First-principles data

1. orthorhombic Cu2CdSiSe4 [#31], Cu-site Te, 1 out of 8: DFT-r2SCAN calculated energy gap between occupied and unoccupied states 0.216 eV
2. trigonal Cd4HgZnSe6 [#156], neutral native Se interstitial, 48 atoms per supercell: optB88-vdW calculated energy gap between occupied and unoccupied states 0.000 eV
3. In3Ga5TeSe7 [P3m1], Hg substituting for Ga (site 3 of 5), 1 in 15: HSE06+D3(BJ) calculated energy gap between occupied and unoccupied states 0.000 eV
4. monoclinic Pt3S4Te2 [#12], neutral Te-site vacancy, 27 atoms per supercell: HSE06+D3(BJ) calculated energy gap between occupied and unoccupied states 0.000 eV